First-principles data

Calculations on (CH3)3CN-precovered Mo(110) (1.7 (CH3)3CN per nm²) with adsorbed NH2NH (1.75 nm² surface supercell) with rev-vdW-DF2 yield a net Bader charge of the adsorbate of -0.51 e, a ΔΦ (after minus before adsorption) of -0.33 eV and a highest harmonic wavenumber of the adsorbate of 3338 cm-1.

With rev-vdW-DF2, we obtain for Ru(0001) with adsorbed cyclo-CCH2CH2CH(O)CHCH2CH2CH a net Bader charge of the adsorbate of -1.04 e, an adsorption-induced work function change at a coverage of one adsorbate per 1.02 nm² of -1.15 eV and a highest harmonic wavenumber of the adsorbate of 2995 cm-1.